## amorphous Ga-Zn oxide (Ga:Zn = 1:5), Zn atom (bonded to 4 O; 3.03 Å from the defect) at interstitial H (charge -1; as H on metal; nearest metals Zn at 1.5 Å, Zn at 2.0 Å, Zn at 2.7 Å, Zn at 2.8 Å and Zn at 3.0 Å)
r2SCAN results
remark: not checked against measurements; a learned potential made the glass; usually not the lowest form at this charge; without the cell's charged background, about 0.2 eV higher per unit of positive charge; with the core hole its sign may differ
initial-state chemical shift of the Zn 1s binding energy from its mean in the defect-free film: 0.00 eV
initial-state ΔBE(Zn 1s) vs. the same atom without the defect: 0.09 eV